Si-O bond-breaking step in wet etching of SiO2 (modeled by the Si(OH)F2-OSiH3 cluster) by liquid water, extra explicit H2O: 3, medium: pure water, mechanism: associative by DLPNO-CCSD(T)/CBS//B3LYP-D4 plus ωB97M-V/SMD solvation (remark: this method missed its lab check) -> free energy of the Si–O bond-breaking transition state TS4 relative to the isolated reactants at 25 °C 49.5 kJ mol⁻¹, ΔG of the product complex vs. separated reactants (25 °C) 23.2 kJ mol⁻¹